DFT results

At the LDA level, the (0001) face of quartz (silicon dioxide) (P3₂21, trigonal) (5.5 Å film) shows an E_vac − E_VBM of 8.55 eV. In experiments on SiO2 (amorphous), the ionisation energy is 9.4 eV.
According to PBE+D3, the (100) orthorhombic CaCdF₄ surface (Pmmn, orthorhombic) (5.8 Å film) has an EA of 3.16 eV.